an isolated pair of neutral Ne and Bi atoms, lowest electronic state found, spin-unrestricted by scalar-relativistic ωB97M-V (remark: unlike r2SCAN's) => net number of unpaired spins (2 Å apart) 1
single gas-phase pair of neutral Si and Mn atoms, lowest electronic state found, spin-unrestricted by scalar-relativistic r²SCAN => net number of unpaired spins (0.15 Å apart) 1, net number of unpaired spins (0.2 Å apart) 1, net number of unpaired spins (0.25 Å apart) 1, net number of unpaired spins (0.3 Å apart) 1, net number of unpaired spins (0.35 Å apart) 1, net number of unpaired spins (0.4 Å apart) 1
single gas-phase pair of neutral Na and Co atoms, lowest electronic state found, spin-unrestricted by scalar-relativistic Hartree-Fock (remark: unlike r2SCAN's) => net number of unpaired spins (0.3 Å apart) 2, net number of unpaired spins (1.2 Å apart) 2, net number of unpaired spins (2 Å apart) 4, net number of unpaired spins (2.2 Å apart) 4
single gas-phase pair of neutral V and Cs atoms, lowest electronic state found, spin-unrestricted by scalar-relativistic r²SCAN => net number of unpaired spins (0.7 Å apart) 0.00, net number of unpaired spins (0.8 Å apart) 0.00, net number of unpaired spins (0.9 Å apart) 0.00, net number of unpaired spins (1 Å apart) 2, net number of unpaired spins (1.1 Å apart) 2, net number of unpaired spins (1.2 Å apart) 4